Calculated properties

crystal & space group & system & method & remark & result \\
\hline
(0001) Mg$_7$In$_2$ surface & P$\bar{3}$1m & 7.8 Å film & HSE06 hybrid DFT & doubtful & work function Φ 3.73 eV \\
FrY2F7 & Cmmm & S substituting for F (site 2 of 3), 1 in 21 & r2SCAN meta-GGA & - & net spin magnetisation per cell 1 Bohr magnetons; maximum atom-resolved spin moment 0.764 Bohr magnetons \\